Computed values

According to DFT-HSE06, In2Ga2PSb3 (space group No. 156) has a calculated E_gap of 0.00 eV.

At the TASK level, B1 zinc oxide (under uniaxial strain of +0.5% in the [001] direction) shows a calculated E_gap of 2.36 eV. Experiment gives unstrained ZnO (phase not stated) a band gap of 3.35 eV (bulk literature value).

At the RS-DDH level, tetragonal BiOCl (space group P4/nmm) shows a calculated E_gap of 3.76 eV. In the lab, it shows a band gap of 3.44 eV.

At the DFT-HSE06 level, PbGe3 (space group I-42d) shows a calculated E_gap of 0.00 eV.

According to DFT-PBEsol, Li4CaP2 (space group No. 166) has a calculated E_gap of 0.97 eV.

At the DFT-HSE06 level, Hf2BSe (space group No. 160) (lattice parameters set to Hf2CSe values) shows a calculated E_gap of 0.00 eV.

At the HSE03+SOC level, V4C2SSe (space group No. 187) (lattice parameters set to Ti4C2SSe values) shows a calculated E_gap of 0.00 eV.

According to WC, GaAl2BAs4 (space group No. 38) (lattice parameters set to GaAl2BP4 values) has a calculated E_gap of 0.36 eV.